Calculated properties

1. an O vacancy with added F near the interface of amorphous Al2O3 on amorphous In3GaZn2O8, 1.3 Å into the amorphous Al2O3 from interface 1: HISS (remark: one site in one model; shallow levels aren't counted) only stable charge state within the gap of amorphous In3GaZn2O8 1 e
2. near-interfacial V_O defect containing 2 added F atoms, a-HfO2 on a-In3GaZn2O8, 0.0 Å into the amorphous HfO2 from interface 2: TASK (remark: one site in one model; shallow levels aren't counted) only stable charge state within the gap of amorphous In3GaZn2O8 0.00 e